* Zn2InPSe2 (P3m1, no. 156), temperature: 300: HSE06 hybrid DFT lattice thermal conductivity along the most conductive direction at 300 K from the Boltzmann transport equation with HSE06 13.90 W/m·K, orientation-averaged phonon thermal conductivity at 300 K excluding phonon-isotope scattering (BTE with the HSE06 hybrid functional) 14.05 W/m·K, 4ph share of the total scattering rate of heat-carrying phonons at 300 K (HSE06 phonon BTE) 14.8 %, phonon mean free path at which the normalized cumulative κL reaches 0.5 (BTE with HSE06, T = 300 K) 118.8 nm, BTE-calculated a-axis lattice thermal conductivity κL at T = 300 K at the HSE06 level 13.90 W/m·K, κL along b at 300 K (BTE, HSE06) 13.90 W/m·K
* HfZrTa2O9 (Pm, no. 6), temperature: 300: HSE06 hybrid DFT lattice thermal conductivity along the most conductive direction at 300 K from the Boltzmann transport equation with HSE06 11.24 W/m·K, orientation-averaged phonon thermal conductivity at 300 K excluding phonon-isotope scattering (BTE with the HSE06 hybrid functional) 7.28 W/m·K, 4ph share of the total scattering rate of heat-carrying phonons at 300 K (HSE06 phonon BTE) 10.1 %, phonon mean free path at which the normalized cumulative κL reaches 0.5 (BTE with HSE06, T = 300 K) 17.2 nm, BTE-calculated a-axis lattice thermal conductivity κL at T = 300 K at the HSE06 level 2.37 W/m·K, κL along b at 300 K (BTE, HSE06) 8.19 W/m·K
* InVO4 (indium vanadate) (P21/m, no. 11), temperature: 300: HSE06 hybrid DFT lattice thermal conductivity along the most conductive direction at 300 K from the Boltzmann transport equation with HSE06 9.25 W/m·K, orientation-averaged phonon thermal conductivity at 300 K excluding phonon-isotope scattering (BTE with the HSE06 hybrid functional) 6.10 W/m·K, 4ph share of the total scattering rate of heat-carrying phonons at 300 K (HSE06 phonon BTE) 7.6 %, phonon mean free path at which the normalized cumulative κL reaches 0.5 (BTE with HSE06, T = 300 K) 19.1 nm, BTE-calculated a-axis lattice thermal conductivity κL at T = 300 K at the HSE06 level 5.07 W/m·K, κL along b at 300 K (BTE, HSE06) 9.25 W/m·K
* LiGa3SnP4 (R3m, no. 160), temperature: 300: HSE06 hybrid DFT lattice thermal conductivity along the most conductive direction at 300 K from the Boltzmann transport equation with HSE06 18.56 W/m·K, orientation-averaged phonon thermal conductivity at 300 K excluding phonon-isotope scattering (BTE with the HSE06 hybrid functional) 14.48 W/m·K, 4ph share of the total scattering rate of heat-carrying phonons at 300 K (HSE06 phonon BTE) 11.6 %, phonon mean free path at which the normalized cumulative κL reaches 0.5 (BTE with HSE06, T = 300 K) 103.8 nm, BTE-calculated a-axis lattice thermal conductivity κL at T = 300 K at the HSE06 level 18.56 W/m·K, κL along b at 300 K (BTE, HSE06) 18.56 W/m·K
* LiCoSiO4 (P4122, no. 91), temperature: 300: HSE06 hybrid DFT lattice thermal conductivity along the most conductive direction at 300 K from the Boltzmann transport equation with HSE06 46.89 W/m·K, orientation-averaged phonon thermal conductivity at 300 K excluding phonon-isotope scattering (BTE with the HSE06 hybrid functional) 47.57 W/m·K, 4ph share of the total scattering rate of heat-carrying phonons at 300 K (HSE06 phonon BTE) 1.3 %, phonon mean free path at which the normalized cumulative κL reaches 0.5 (BTE with HSE06, T = 300 K) 158.4 nm, BTE-calculated a-axis lattice thermal conductivity κL at T = 300 K at the HSE06 level 46.89 W/m·K, κL along b at 300 K (BTE, HSE06) 46.89 W/m·K
* ScAlO3 (scandium aluminate) (C2/m, no. 12), temperature: 300, grain: 20: HSE06 hybrid DFT lattice thermal conductivity along the most conductive direction at 300 K from the Boltzmann transport equation with HSE06 37.07 W/m·K, orientation-averaged phonon thermal conductivity at 300 K excluding phonon-isotope scattering (BTE with the HSE06 hybrid functional) 25.93 W/m·K, 4ph share of the total scattering rate of heat-carrying phonons at 300 K (HSE06 phonon BTE) 3.2 %, phonon mean free path at which the normalized cumulative κL reaches 0.5 (BTE with HSE06, T = 300 K) 65.6 nm, BTE-calculated a-axis lattice thermal conductivity κL at T = 300 K at the HSE06 level 17.04 W/m·K, κL along b at 300 K (BTE, HSE06) 37.07 W/m·K
* CsCuPTeSe2 (P21/c): HSE06 hybrid DFT lattice thermal conductivity along the most conductive direction at 300 K from the Boltzmann transport equation with HSE06 0.53 W/m·K
* Cs2Cd3Te4 (Ibam, no. 72), temperature: 300: HSE06 hybrid DFT lattice thermal conductivity along the most conductive direction at 300 K from the Boltzmann transport equation with HSE06 0.41 W/m·K, orientation-averaged phonon thermal conductivity at 300 K excluding phonon-isotope scattering (BTE with the HSE06 hybrid functional) 0.35 W/m·K, 4ph share of the total scattering rate of heat-carrying phonons at 300 K (HSE06 phonon BTE) 23.3 %, phonon mean free path at which the normalized cumulative κL reaches 0.5 (BTE with HSE06, T = 300 K) 7.8 nm, BTE-calculated a-axis lattice thermal conductivity κL at T = 300 K at the HSE06 level 0.41 W/m·K, κL along b at 300 K (BTE, HSE06) 0.39 W/m·K
* SmBiAl2Mo2O12 (Pc, no. 7): HSE06 hybrid DFT lattice thermal conductivity along the most conductive direction at 300 K from the Boltzmann transport equation with HSE06 3.61 W/m·K
* SrCuPt2O6 (Cmmm, no. 65), temperature: 300: HSE06 hybrid DFT (remark: without scattering by spins) lattice thermal conductivity along the most conductive direction at 300 K from the Boltzmann transport equation with HSE06 62.34 W/m·K, orientation-averaged phonon thermal conductivity at 300 K excluding phonon-isotope scattering (BTE with the HSE06 hybrid functional) 43.44 W/m·K, BTE-calculated a-axis lattice thermal conductivity κL at T = 300 K at the HSE06 level 36.18 W/m·K, κL along b at 300 K (BTE, HSE06) 29.22 W/m·K, HSE06 κph(300 K) along the crystallographic c axis from the Peierls–Boltzmann equation 62.34 W/m·K
* CrN2 (chromium dinitride) (P63/mmc, no. 194), temperature: 300: HSE06 hybrid DFT lattice thermal conductivity along the most conductive direction at 300 K from the Boltzmann transport equation with HSE06 241.57 W/m·K, orientation-averaged phonon thermal conductivity at 300 K excluding phonon-isotope scattering (BTE with the HSE06 hybrid functional) 228.36 W/m·K, 4ph share of the total scattering rate of heat-carrying phonons at 300 K (HSE06 phonon BTE) 0.6 %, phonon mean free path at which the normalized cumulative κL reaches 0.5 (BTE with HSE06, T = 300 K) 154.2 nm, BTE-calculated a-axis lattice thermal conductivity κL at T = 300 K at the HSE06 level 196.47 W/m·K, κL along b at 300 K (BTE, HSE06) 196.47 W/m·K
* CdIr2Se4 (Fd-3m, no. 227), temperature: 300, grain: 50: HSE06 hybrid DFT lattice thermal conductivity along the most conductive direction at 300 K from the Boltzmann transport equation with HSE06 18.78 W/m·K, orientation-averaged phonon thermal conductivity at 300 K excluding phonon-isotope scattering (BTE with the HSE06 hybrid functional) 19.27 W/m·K, 4ph share of the total scattering rate of heat-carrying phonons at 300 K (HSE06 phonon BTE) 5.6 %, phonon mean free path at which the normalized cumulative κL reaches 0.5 (BTE with HSE06, T = 300 K) 226.9 nm, BTE-calculated a-axis lattice thermal conductivity κL at T = 300 K at the HSE06 level 18.78 W/m·K, κL along b at 300 K (BTE, HSE06) 18.78 W/m·K